Computed values

hexagonal La1 Os3 Si2 (P6/mmm, no. 191) / DFT-PBEsol (remark: doubtful) / mean density of states in a window of roughly ±0.2 eV centred on E_F: 0.884 states/eV per atom
white tin (Sn), uniaxially strained by -0.8% along [110] / DFT-PBE / mean density of states in a window of roughly ±0.2 eV centred on E_F: 0.500 states/eV per atom / average Fermi velocity: 12.39 10⁵ m/s / energy difference ΔE with respect to the unstrained lattice: 0.310 meV per atom / stress along the uniaxial loading direction (positive for tension): -0.493 GPa
trigonal Nb1 V2 (P-3m1, no. 164), with the lattice vectors of Ti2Nb / DFT-PBE / mean density of states in a window of roughly ±0.2 eV centred on E_F: 2.094 states/eV per atom / spin polarization around the Fermi energy: 1.83 % / maximum local spin moment: 0.549 μ_B
trigonal As1 Au1 Cl1 Tl1 (P3m1, no. 156), at 4 GPa / DFT (LDA) / mean density of states in a window of roughly ±0.2 eV centred on E_F: 0.686 states/eV per atom
trigonal Se4 Sn1 Ta1 (P-3m1, no. 164) / PBE+D3(BJ) / mean density of states in a window of roughly ±0.2 eV centred on E_F: 0.340 states/eV per atom / direction-averaged Drude plasma frequency: 3.009 eV / in-plane Drude plasma frequency: 3.658 eV / c-axis Drude plasma frequency: 0.639 eV / direction-averaged ρλ: 27.46 10⁻¹⁶ Ω m² / ρλ figure of merit for basal-plane transport: 18.54 10⁻¹⁶ Ω m²
hexagonal Hf1 V1 (P-6m2, no. 187), at 10 GPa / DFT-PBEsol / mean density of states in a window of roughly ±0.2 eV centred on E_F: 1.428 states/eV per atom / average Fermi velocity: 2.408 10⁵ m/s / spin polarization around the Fermi energy: 28.51 % / maximum local spin moment: 0.754 μ_B
cubic W1 Zn3 (Pm-3m, no. 221) / DFT-PBEsol / mean density of states in a window of roughly ±0.2 eV centred on E_F: 0.230 states/eV per atom / average Fermi velocity: 5.856 10⁵ m/s / polycrystalline shear modulus in the Voigt-Reuss-Hill approximation: 87.49 GPa / Young's modulus (Voigt–Reuss–Hill average): 223.8 GPa / elastic stiffness coefficient c11: 251.2 GPa / elastic stiffness coefficient c12: 128.0 GPa
L12 NbZn3 / DFT (LDA) / mean density of states in a window of roughly ±0.2 eV centred on E_F: 0.341 states/eV per atom / average Fermi velocity: 5.544 10⁵ m/s
rhombohedral Sb, [0001], [1-100] shear strain component = +6.75% / DFT (LDA) (remark: doubtful: the k-mesh, or the interpolation on it, may be too coarse) / mean density of states in a window of roughly ±0.2 eV centred on E_F: 0.123 states/eV per atom
As1 Nb1 S4, free-standing 2D crystal / DFT-PBEsol / mean density of states in a window of roughly ±0.2 eV centred on E_F: 0.151 states/eV per atom
orthorhombic ordered Hf0.75Ti0.25N (Imm2, no. 44) / rVV10 / mean density of states in a window of roughly ±0.2 eV centred on E_F: 0.278 states/eV per atom
tetragonal Hg1 S1 Se1 Zn1 (P4/mmm, no. 123) / DFT (LDA) / mean density of states in a window of roughly ±0.2 eV centred on E_F: 0.297 states/eV per atom / average Fermi velocity: 6.999 10⁵ m/s
tetragonal ordered Hf0.8Ti0.2N (I4/mmm, no. 139) / DFT-PBEsol / mean density of states in a window of roughly ±0.2 eV centred on E_F: 0.340 states/eV per atom
trigonal Bi2 Eu1 Mg2 (P-3m1, no. 164), under biaxial strain of +2.4% in the (0001) plane, other dimensions fixed / DFT-PBEsol / mean density of states in a window of roughly ±0.2 eV centred on E_F: 1.036 states/eV per atom / spin polarization around the Fermi energy: 98.19 % / maximum local spin moment: 6.642 μ_B / energy difference ΔE with respect to the unstrained lattice: 9.257 meV per atom / mean in-plane normal stress in the tension-positive convention: 2.096 GPa
cubic Al2 Mo1 (Fm-3m, no. 225), with the lattice vectors of Al2Cu / DFT-PBE / mean density of states in a window of roughly ±0.2 eV centred on E_F: 1.086 states/eV per atom / average Fermi velocity: 3.708 10⁵ m/s / spin polarization around the Fermi energy: -8.31 %
tetragonal Au1 Bi3 (P4/mmm, no. 123), at 3 GPa / PBE+D3(BJ) / mean density of states in a window of roughly ±0.2 eV centred on E_F: 0.451 states/eV per atom / average Fermi velocity: 11.14 10⁵ m/s
IrCoNi2Si4 (Pm) / DFT-PBE / mean density of states in a window of roughly ±0.2 eV centred on E_F: 0.354 states/eV per atom
hexagonal As2 Bi1 Cd3 N1 (P-6m2, no. 187), at 1.5 GPa / rSCAN / mean density of states in a window of roughly ±0.2 eV centred on E_F: 0.162 states/eV per atom
cubic Nd1 S1 (Fm-3m, no. 225), -1% isotropic strain within the (001) plane / DFT-PBE / mean density of states in a window of roughly ±0.2 eV centred on E_F: 1.796 states/eV per atom / average Fermi velocity: 1.320 10⁵ m/s / spin polarization around the Fermi energy: 84.32 % / maximum local spin moment: 3.182 μ_B / energy difference ΔE with respect to the unstrained lattice: 3.085 meV per atom / mean in-plane normal stress in the tension-positive convention: -1.918 GPa
Ag2Cu3InSn2 (Pm) / DFT-PBE / mean density of states in a window of roughly ±0.2 eV centred on E_F: 0.357 states/eV per atom
CoNbO4 (Cmmm), at 15 GPa / WC / mean density of states in a window of roughly ±0.2 eV centred on E_F: 0.344 states/eV per atom
orthorhombic Cl1 H1 O1 Ti1 (Pmm2, no. 25), under biaxial strain of +1.6% in the (001) plane, other dimensions fixed / DFT-PBE / mean density of states in a window of roughly ±0.2 eV centred on E_F: 0.365 states/eV per atom / average Fermi velocity: 2.397 10⁵ m/s / spin polarization around the Fermi energy: 0.17 % / maximum local spin moment: 0.840 μ_B
cubic Pt1 Ti1 (Pm-3m, no. 221), with the lattice vectors of HfPt / PW91 / mean density of states in a window of roughly ±0.2 eV centred on E_F: 1.687 states/eV per atom / average Fermi velocity: 3.312 10⁵ m/s / maximum local spin moment: 0.000 μ_B
MnCo3 (P4/mmm) / DFT-PBEsol (remark: doubtful) / mean density of states in a window of roughly ±0.2 eV centred on E_F: 1.111 states/eV per atom